Crystal  Symmetry  Case  Theory  Remark  Result  experimental value
2H-stannic sulfide  -  2D form, 3L  vdW-DF-cx  -  CBM depth below vacuum 5.33 eV  SnS2 (P-3m1): electron affinity 4.24 eV
Nb3Ga2  P4/mbm  -  GGA-PBEsol  -  density of states N(E) averaged over approximately E_F ± 0.4 eV 0.421 states/eV per atom  -
Mg3SeTe2(10-10) surface  P63mc  3.9 Å thick film  GGA-PBE  -  γ_surf 0.26 J/m2  -
HfSn4Ge3N8  Pm  -  optB88-vdW  -  hole conductivity effective mass (directional harmonic mean) 0.631 m0; mixing energy relative to SnGeN2 and SnHfN2 in the Ima2 structure -0.220 meV per atom  -
titanium monosilicide(100) surface  Cmmm  9.1 Å thick film  PET-OMAD-S (machine-learned potential)  -  γ_surf 1.66 J/m2  -
full-Heusler CrCo2Si  -  neutral cobalt vacancy, supercell of 32 atoms  DFT-LDA  -  average nearest-neighbor outward relaxation at the defect site -0.103 angstrom; max. displacement of host atoms 0.166 angstrom  -
BiNbLi2O6  R-3  tungsten substitutional on niobium, site fraction 1/4  PET-MAD-S 1.6+D3(BJ) (machine-learned potential)  -  substitution energy 0.90 eV  -
ordered AlAs0.5Sb0.5  R3m  -  HSE06@PBE  -  calculated E_g^dir 0.958 eV  -
Al2PSb  P-4m2  -  GGA-PBEsol  -  volume per atom 24.6 Å3/atom  -
fcc technetium  -  ruthenium substitutional, site fraction 1/27  GGA-PBE  -  a 3.866 angstrom; doped-site bond distance d_avg, averaged over the 12 nearest neighbours 2.725 angstrom; per-atom volume change ΔV/V_0 -0.164 %  -
InAs  P3m1  Te substituting for As, 1 in 18  GGA-PBEsol  -  a 4.351 angstrom; lattice constant c 7.036 angstrom; doped-site bond distance d_avg, averaged over the 4 nearest neighbours 2.885 angstrom; per-atom volume change ΔV/V_0 1.998 %  -
B3As2Sb(11-20) surface  P3m1  7.0 Å thick film  revTPSS  doubtful: it includes the strain energy of another functional's geometry  γ_surf 1.23 J/m2  -
Pt3TeS3Se2  Cm  neutral sulfur-on-platinum antisite defect (next to 3 S, 1 Se and 2 Te), supercell of 27 atoms  GGA-PBE  doubtful: the average over energy may be far from the value at the Fermi level itself, and can even change the other way  density of states N(E) averaged over approximately E_F ± 0.4 eV 0.247 states/eV per atom  -
ZrHf3O8  P2/m  F substituting for O (site 3 of 4), 1 in 16  r²SCAN  -  substitution energy 1.24 eV  -
Sn3Cu2Au(110) surface  C2/m  8.2 Å thick film  DFT-LDA  -  γ_surf 1.16 J/m2  -
AlIn2As2Sb(100) surface  Imm2  6.5 Å thick film  RPBE  -  CBM depth below vacuum 4.42 eV  -